- tetragonal Sc₄ZrCu [P4/mmm, no. 123]: r2SCAN resistivity from phonons at 300 K (in the basal plane) 76.60 μΩ cm, resistivity from phonons at 300 K (along c) 171.2 μΩ cm, electron-phonon coupling constant λ 0.700, electrons' mean free path at 300 K 1.935 nm
- NiAs-type NbS [P63/mmc], +2% uniaxial strain along [1-100]: PBEsol+DMFT largest lasting moment of a d shell in the paramagnet 0.123 μB, largest instantaneous moment of a d shell 1.695 μB, mass enhancement of the quasiparticles 1.129